Computed values

compound, space group, system, method, remark, Ti 2p BE shift referenced to the titanium-on-hafnium defect with charge 0 [eV]
HZO, "Pc, No. 7", "defect pair of Hf-site Ti and O-site N (TiHf–NO), polar orthorhombic phase, Hf and Zr in alternate (001) planes, charge +3, on the O site with 2 Hf at 2.04 to 2.13 Å and 1 Zr at 2.17 Å, atom: Ti with 6 O at 1.91 to 2.23 Å and 1 N at 1.98 Å, part of the defect", PBEsol ΔSCF on r²SCAN geometries, "such values missed their lab check, which had only other elements", -0.10